DFT results

1. trigonal palladium platinum sulfide (PdPt3S8) [P-3m1]: DFT (LDA) (remark: doubtful: it includes the strain energy of another functional's geometry) formation energy referenced to the P-3m1 phases of PdS2 and PtS2 5.783 meV/atom
2. trigonal palladium platinum sulfide (Pd3PtS8) [P-3m1]: SevenNet-0 (machine-learned potential) (remark: doubtful: it includes the strain energy of another functional's geometry) formation energy referenced to the P-3m1 phases of PdS2 and PtS2 -3.716 meV/atom